Calculated properties

PBEsol run on Mo in Im-3m, #229, zinc replacing molybdenum at the pure edge (1/2)⟨111⟩ dislocation, 1/2⟨111⟩(110) slip system, dislocation line along ⟨112⟩, one defect every 7.7 Å along the dislocation finished: d_NN(Zn) in the bulk = 2.74 Å, Löwdin charge of Zn in the bulk = 1.06 e
r2SCAN run on an extra Zn atom in densified amorphous SiO2, charge +1, mean over cells' lowest sites (remark: this method missed its lab check; the glass is a bond-switching model) finished: distance between Zn and the closest atom = 2.14 Å
r2SCAN run on gallium arsenide (GaAs) in F-43m, #216, zinc interstitial at the Ga-core 30-degree Shockley partial, Burgers vector 1/6⟨112⟩, line along ⟨110⟩, glide plane (111), core structure: glide set, with its core atoms paired along the line, one defect per 16.0 Å of line finished: d_NN(Zn) at the dislocation core, q = +2 = 2.36 Å, net atomic charge of Zn at the dislocation core from Löwdin population analysis, charge state +2 = 1.20 e, distance from the dislocation core center to the most stable site, q = +2 = 0.7 Å, excess Voronoi volume of its most stable site in the clean dislocation core, for charge state +2 = 1.5 %
r2SCAN run on an extra Zn atom in amorphous Ta2O5, charge +2, mean over cells' lowest sites (remark: this method missed its lab check; a learned potential made the glass) finished: distance between Zn and the closest atom = 1.94 Å
r2SCAN run on Zn dissolved interstitially in a-SiCN:H with 21% H, total cell charge +1, mean over cells of the lowest-energy site (remark: this method missed its lab check; the glass is a bond-switching model; the guest binds to a flaw of the glass in some cells; charge or spin leaves the guest in some cells) finished: distance between Zn and the closest atom = 1.96 Å
r2SCAN run on Zr in P63/mmc, #194, Zn replacing Zr at the I_2 fault, (0001) plane, finished: nearest-neighbor distance of Zn on the site nearest the fault plane = 3.123 Å, nearest-neighbor distance of Zn far from the fault = 3.109 Å, relaxation volume far from the fault = -10.4 Å^3